Calculated properties

We ran PBEsol on Cl on a Ni site at the Σ9 (221)[1-10] symmetric tilt grain boundary of CsCl-structured NiAl (one impurity atom per 0.74 nm²) (remark: not checked against measurements) and found that its lowest segregation energy, referenced to a substitutional site in bulk NiAl (negative values favour segregation) is -0.90 eV. When a surface O atom (bonded to 3 Hf, and to Al of the adsorbate; 1.3 Å below the adsorbate-free surface's top heavy atom) beside intact adsorbed AlMe2(OiPr) on HfO2(-111) (monoclinic, hydroxylated, 2.3 terminal OH nm⁻² + 2.3 bridging OH nm⁻²) (at a coverage of 0.76/nm²) is calculated with r2SCAN+rVV10, the shortest O–Hf bond length is 2.18 angstrom, the largest bonded O–Hf distance is 2.24 angstrom and the bond length between surface O and adsorbate Al is 1.97 angstrom. We ran HSE06 on migration of the Ge interstitial in w-AlN (path: the lowest for long-range travel within one plane, charge 0) (remark: a rival form or path lies close; not checked against measurements) and found that its pressure derivative of the migration barrier, dE_m/dP is -0.3 Å^3, its dE_m/dε for in-plane biaxial strain, (001) plane (ε > 0 in tension) is 28 meV/%, its minimum strain derivative of the migration barrier over orientations, uniaxial stress along [100] (tensile strain positive) is -83 meV/% and its max. dE_m/dε over orientations (uniaxial stress ∥ [100], tensile ε > 0) is 196 meV/%. When the reaction Mo(NMe2)4 → C8H23MoN4* + H* (by C-H scission; Mo(NMe2)4 = tetrakis(dimethylamido)molybdenum) on bare Cu(111) surface (lateral cell area: 0.88 nm²) is calculated with rev-vdW-DF2//r2SCAN+rVV10 (remark: r2SCAN+rVV10 missed its lab check on barriers; crowded by its periodic images), the E_a from the adsorbed state is 0.74 eV and the TS energy relative to separated reactants is -0.46 eV.